Computed values

fcc Cu Σ9 (221)[1-10] symmetrical tilt grain boundary with N impurity, most stable site, one solute atom per 0.77 nm²; DFT (r2SCAN); shortest N-Cu distance from the solute: 1.98 Å; Bader charge of the N solute: -1.20 e; Voronoi volume of the N solute: 8.3 Å³